Formula & Symmetry & Functional & Remark & Result \\
\hline
ordered Mg$_{0.75}$Cd$_{0.25}$O & #187 & revTPSS & - & harmonic mean of the directional hole effective masses 1.027 m_e \\
CaO$_{3}$ & #41 & DFT (PBEsol) & - & harmonic mean of the directional hole effective masses 1.929 m_e; G$_{VRH}$ 26.74 GPa; E$_{Hill}$ 71.95 GPa; Poisson's ratio (Hill) 0.346; longitudinal sound velocity v$_{l}$ (polycrystalline) 6.079 km/s \\
BaI$_{6}$K$_{2}$Sr & #12 & r2SCAN meta-GGA & - & harmonic mean of the directional hole effective masses 1.259 m_e; highest Gamma-point phonon wavenumber of the calculated cell 130.8 1/cm; ΔH$_{mix}$ relative to KSrI$_{3}$ (Cmcm) and KBaI$_{3}$ (Cmcm) 0.381 meV/atom \\
Mg2Cd2Se2TeS & P1 & DFT (PBEsol) & - & harmonic mean of the directional hole effective masses 0.352 m_e; G$_{VRH}$ 14.90 GPa; E$_{Hill}$ 40.52 GPa; highest Gamma-point phonon wavenumber of the calculated cell 320.6 1/cm; ΔH$_{mix}$ relative to MgCdSeTe (Cc) and MgCdSeS (Cc) 10.57 meV/atom; Poisson's ratio (Hill) 0.360 \\
HgScOSe & C2/m & WC & - & harmonic mean of the directional hole effective masses 0.520 m_e \\
ordered Cs$_{0.75}$K$_{0.25}$H & #65 & r2SCAN meta-GGA & doubtful & harmonic mean of the directional hole effective masses 0.782 m_e \\
BaSrCaTeO6 & Cm, #8 & DFT (PBEsol) & doubtful & harmonic mean of the directional hole effective masses 2.535 m_e \\
O$_{6}$Sb$_{2}$SnSr & #146 & r2SCAN meta-GGA & doubtful & harmonic mean of the directional hole effective masses 4.024 m_e; G$_{VRH}$ 22.02 GPa; E$_{Hill}$ 58.96 GPa; elastic stiffness c11 116.6 GPa; elastic stiffness c12 66.97 GPa; elastic stiffness c13 36.15 GPa \\
MgS$_{3}$Te$_{2}$Zn$_{4}$ & #119 & r2SCAN meta-GGA & doubtful & harmonic mean of the directional hole effective masses 0.614 m_e \\
Cd$_{2}$Se$_{5}$Sn$_{2}$Zn & #160 & mBEEF & - & harmonic mean of the directional hole effective masses 0.951 m_e \\
WMoO6 & R3m & DFT (PBEsol) & doubtful & harmonic mean of the directional hole effective masses 1.728 m_e \\
MgPb$_{2}$Se$_{6}$Sn$_{3}$ & #12 & DFT (PBEsol) & doubtful & harmonic mean of the directional hole effective masses 0.207 m_e \\